Computed values

a-InGaZnO₄ model prepared by cooling at 3 K/ps, Ga atom (bonded to 4 O; to 5 O without the defect; 3.78 Å from the defect) at interstitial H (charge -1; as a hydroxyl; nearest metals Ga at 2.4 Å, Zn at 2.5 Å, Ga at 2.5 Å, Zn at 2.7 Å and Zn at 2.8 Å) by DFT (r2SCAN) (remark: not checked against measurements; a learned potential made the glass; it may ionize in a larger cell; metals trap two of the electrons, and in HSE06 such forms are almost never as stable as charge +1; includes a lasting rearrangement of the glass; without the cell's charged background, about 0.2 eV higher per unit of positive charge; with the core hole its sign may differ) -> initial-state chemical shift of the Ga 1s binding energy from its mean in the defect-free film 0.46 eV, Ga 1s BE shift (initial state only, same atom, defective minus pristine) 0.14 eV
amorphous Ga-Zn mixed oxide with a molar Ga-to-Zn ratio of 1:2, Ga atom (bonded to 4 O; 3.58 Å from the defect) at interstitial H (charge -1; as H on metal; nearest metals Zn at 1.6 Å, Zn at 1.6 Å, Zn at 2.6 Å, Zn at 2.8 Å and Zn at 3.5 Å) by DFT (r2SCAN) (remark: not checked against measurements; a learned potential made the glass; usually not the lowest form at this charge; includes a lasting rearrangement of the glass; without the cell's charged background, about 0.2 eV higher per unit of positive charge; with the core hole its sign may differ) -> initial-state chemical shift of the Ga 1s binding energy from its mean in the defect-free film 0.07 eV, Ga 1s BE shift (initial state only, same atom, defective minus pristine) 0.31 eV
amorphous phase of In-Ga-Zn-O with 1:3:6 cation stoichiometry, Ga atom (bonded to 4 O; 3.58 Å from the defect) at interstitial H (charge -1; as H on metal; nearest metals Zn at 1.7 Å, Zn at 1.7 Å, Zn at 2.9 Å, Ga at 3.0 Å and Zn at 3.3 Å) by DFT (r2SCAN) (remark: not checked against measurements; a learned potential made the glass; usually not the lowest form at this charge; includes a lasting rearrangement of the glass; without the cell's charged background, about 0.2 eV higher per unit of positive charge; with the core hole its sign may differ) -> initial-state chemical shift of the Ga 1s binding energy from its mean in the defect-free film -0.37 eV, Ga 1s BE shift (initial state only, same atom, defective minus pristine) 0.01 eV
amorphous In-Ga-Zn oxide (In:Ga:Zn = 3:1:2), Ga atom (bonded to 5 O; 2.38 Å from the defect) at an O vacancy (charge 0; the missing O was bonded to 2 In and 1 Ga; nearest metals In at 1.7 Å, In at 2.3 Å, Ga at 2.4 Å, Ga at 3.1 Å and Zn at 3.5 Å) by DFT (r2SCAN) (remark: not checked against measurements; a learned potential made the glass; it may ionize in a larger cell; with the core hole its sign may differ) -> initial-state chemical shift of the Ga 1s binding energy from its mean in the defect-free film 0.18 eV, Ga 1s BE shift (initial state only, same atom, defective minus pristine) 0.32 eV
amorphous Ga-Zn mixed oxide with a molar Ga-to-Zn ratio of 5:1, Ga atom (bonded to 5 O; 3.48 Å from the defect) at an O vacancy (charge +2; the missing O was bonded to 2 Ga and 1 Zn; nearest metals Ga at 2.0 Å, Zn at 2.4 Å, Ga at 2.9 Å, Ga at 3.0 Å and Ga at 3.1 Å) by DFT (r2SCAN) (remark: not checked against measurements; a learned potential made the glass; includes a lasting rearrangement of the glass; without the cell's charged background, about 0.2 eV higher per unit of positive charge; with the core hole its sign may differ) -> initial-state chemical shift of the Ga 1s binding energy from its mean in the defect-free film 0.07 eV, Ga 1s BE shift (initial state only, same atom, defective minus pristine) 0.10 eV
amorphous phase of In-Ga-Zn-O with 1:3:2 cation stoichiometry, Ga atom (bonded to 4 O; 3.80 Å from the defect) at an O vacancy holding one H (charge +1; as H on metal; the missing O was bonded to 1 In and 2 Ga; nearest metals Ga at 1.9 Å, Ga at 1.9 Å, In at 2.7 Å, Zn at 3.4 Å and In at 3.5 Å) by DFT (r2SCAN) (remark: not checked against measurements; a learned potential made the glass; without the cell's charged background, about 0.2 eV higher per unit of positive charge; with the core hole its sign may differ) -> initial-state chemical shift of the Ga 1s binding energy from its mean in the defect-free film 0.18 eV, Ga 1s BE shift (initial state only, same atom, defective minus pristine) 0.04 eV
amorphous Ga-Zn mixed oxide with a molar Ga-to-Zn ratio of 1:1, Ga atom (bonded to 4 O; 2.70 Å from the defect) at an O vacancy holding two H (charge 0; as two H on metals; the missing O was bonded to 2 Ga and 2 Zn; nearest metals Ga at 1.9 Å, Zn at 2.3 Å, Zn at 2.7 Å, Zn at 3.0 Å and Ga at 3.0 Å) by DFT (r2SCAN) (remark: not checked against measurements; a learned potential made the glass; with the core hole its sign may differ) -> initial-state chemical shift of the Ga 1s binding energy from its mean in the defect-free film 0.25 eV, Ga 1s BE shift (initial state only, same atom, defective minus pristine) 0.12 eV
amorphous phase of In-Ga-Zn-O with 4:2:3 cation stoichiometry, Ga atom (bonded to 4 O; 3.82 Å from the defect) at an O vacancy (charge +2; the missing O was bonded to 2 In, 1 Ga and 1 Zn; nearest metals Ga at 2.0 Å, In at 2.1 Å, In at 2.5 Å, Zn at 2.6 Å and Zn at 3.2 Å) by DFT (r2SCAN) (remark: not checked against measurements; a learned potential made the glass; without the cell's charged background, about 0.2 eV higher per unit of positive charge; with the core hole its sign may differ) -> initial-state chemical shift of the Ga 1s binding energy from its mean in the defect-free film 0.08 eV, Ga 1s BE shift (initial state only, same atom, defective minus pristine) 0.02 eV
amorphous In-Ga mixed oxide with a molar In-to-Ga ratio of 1:1, Ga atom (neighbours O at 1.87, 1.90, 1.91, 1.93 and 2.29 Å; nearest metal Ga at 3.10 Å; 3.94 Å from the defect) at an O vacancy (charge +2; the missing O was bonded to 1 In and 2 Ga; nearest metals In at 2.1 Å, Ga at 2.2 Å, Ga at 2.3 Å, Ga at 2.7 Å and Ga at 3.2 Å) by DFT (r2SCAN) (remark: not checked against measurements; a learned potential made the glass; includes a lasting rearrangement of the glass; without the cell's charged background, about 0.2 eV higher per unit of positive charge; with the core hole its sign may differ) -> initial-state chemical shift of the Ga 1s binding energy from its mean in the defect-free film 0.00 eV, Ga 1s BE shift (initial state only, same atom, defective minus pristine) -0.39 eV
amorphous Ga-Zn mixed oxide with a molar Ga-to-Zn ratio of 2:1, Ga atom (bonded to 5 O; 2.52 Å from the defect) at an O vacancy (charge +2; the missing O was bonded to 3 Ga; nearest metals Ga at 2.4 Å, Ga at 2.5 Å, Ga at 2.6 Å, Ga at 2.8 Å and Zn at 3.0 Å) by DFT (r2SCAN) (remark: not checked against measurements; a learned potential made the glass; includes a lasting rearrangement of the glass; without the cell's charged background, about 0.2 eV higher per unit of positive charge; with the core hole its sign may differ) -> initial-state chemical shift of the Ga 1s binding energy from its mean in the defect-free film -0.38 eV, Ga 1s BE shift (initial state only, same atom, defective minus pristine) 0.05 eV
amorphous phase of In-Ga-Zn-O with 2:2:1 cation stoichiometry, Ga atom (bonded to 4 O; 3.90 Å from the defect) at interstitial H (charge -1; as a hydroxyl; nearest metals In at 2.6 Å, In at 2.8 Å, In at 2.9 Å, Ga at 3.0 Å and In at 3.1 Å) by DFT (r2SCAN) (remark: not checked against measurements; a learned potential made the glass; the structure isn't a minimum in HSE06; metals trap two of the electrons, and in HSE06 such forms are almost never as stable as charge +1; includes a lasting rearrangement of the glass; without the cell's charged background, about 0.2 eV higher per unit of positive charge; with the core hole its sign may differ) -> initial-state chemical shift of the Ga 1s binding energy from its mean in the defect-free film 0.01 eV, Ga 1s BE shift (initial state only, same atom, defective minus pristine) 0.14 eV
amorphous phase of In-Ga-Zn-O with 2:1:2 cation stoichiometry, Ga atom (bonded to 5 O; 3.69 Å from the defect) at interstitial H (charge -1; as H on metal; nearest metals Zn at 1.5 Å, Zn at 1.9 Å, Zn at 2.3 Å, In at 2.7 Å and Zn at 3.3 Å) by DFT (r2SCAN) (remark: not checked against measurements; a learned potential made the glass; usually not the lowest form at this charge; includes a lasting rearrangement of the glass; without the cell's charged background, about 0.2 eV higher per unit of positive charge; with the core hole its sign may differ) -> initial-state chemical shift of the Ga 1s binding energy from its mean in the defect-free film 0.30 eV, Ga 1s BE shift (initial state only, same atom, defective minus pristine) 0.31 eV